DFT results

r²SCAN+U run on barium yttrium iron oxide (BaYFe2O5) in Pmma, (201)-oriented surface finished: adsorption energy of H on an anion = -0.48 eV